At the GGA-PBE level, the (101) surface of BaMn₂As₂ (space group I4/mmm) (3.7 Å film) (remark: not the ground state) shows a surface energy of 0.83 J/m2.

At the LDA level, the (101̄0) surface of NiFe (space group R3̄m) (5.7 Å film) (remark: doubtful: it includes the strain energy of another functional's geometry) shows a surface energy of 3.22 J/m2.